Calculated properties

Crystal & Space group & Case & Method & Remark & Result \\
\hline
RaO(11$\bar{2}$0) slab & P6$_{3}$/mmc, #194 & film 11.6 angstroms in thickness & PBEsol & - & surface energy 0.48 J/m² \\
W$_{2}$Ga$_{2}$Al$_{7}$ & C2/m, #12 & - & r²SCAN+SOC & - & volume 16.0 Å³ per atom \\
Hf$_{6}$PtGe$_{2}$ & P31m, #157 & Ag$_\text{Pt}$, site fraction 1/6 & PBEsol & - & density of states within about 0.4 eV of the Fermi level 0.830 states/eV per atom \\
In$_{3}$Te$_{4}$ & R$\bar{3}$m, #166 & Sn$_\text{In}$ (site 1 of 2), site fraction 1/12 & optPBE-vdW & doubtful & density of states within about 0.4 eV of the Fermi level 0.291 states/eV per atom \\